First-principles data

When SnGe [Pmma] (applied [100]–[010] shear of +0.75%) is calculated with PET-OMAD-S (machine-learned potential) (remark: without LO-TO splitting), the top optical phonon is 233 cm-1.

When InGaSe2 [P3m1] is calculated with rev-vdW-DF2, the lattice constant a is 3.918 Å, the lattice constant c is 32.82 Å, the density is 5.214 g/cm³, the mean distance to the nearest neighbour is 2.575 Å, the shortest distance from In to its first shell of neighbours is 2.632 Å and the longest distance from In to its first shell of neighbours is 2.797 Å.

When Ni2GeSi [Pmc2_1] is calculated with PBE, the longest distance from Si to its first shell of neighbours is 2.785 Å.

We ran PBEsol on Ta3SnS6 [P6_3/mcm] (-0.8% (11-20) biaxial strain) and found that its theoretical band gap is 0.00 eV.